When InVO4 (indium vanadate) (C2/m) is calculated with r²SCAN, the B is 108 GPa. Measurements on InVO4 (CrVO4-type, Cmcm) find a bulk modulus of 69 GPa. We ran r²SCAN on Na3TcO5 (P3121) and found that its electron effective mass in the ab plane is 7.8 mₑ and its electron effective mass along c is 15 mₑ. When Ca2Co5Ge4 (Fmmm) is calculated with r²SCAN, the free-carrier plasma frequency is 2.20 eV, the root-mean-square Fermi velocity is 3.04 ×10⁵ m/s, the product of electrical resistivity ρ and carrier mean free path λ is 34.9 ×10⁻¹⁶ Ω m², the ωp,min is 1.22 eV, the maximum plasma energy ħω_p is 3.31 eV and the ρ × λ (best axis) is 18.1 ×10⁻¹⁶ Ω m². We ran r²SCAN on Hf2Pt9Zn (P4/mmm) and found that its Hf-5d N(EF) per eV per Hf atom is 0.12, its Pt-5d N(EF) per eV per Pt atom is 0.63 and its Zn-3d N(EF) per eV per Zn atom is 0.005.